First-principles data

formula	space group	system	method	remark	result
Si2CGe	P3m1, no. 156	-	GFN1-xTB (tight binding)	-	D(E) averaged from about 0.4 eV below to about 0.4 eV above E_F 0.100 states/eV per atom
Ga3AlO6	R3, no. 146	neutral Ga on the Al site, 40-atom cell, from the pure elements	PBE+D3(BJ)	doubtful: it includes the strain energy of another functional's geometry	E_f 3.01 eV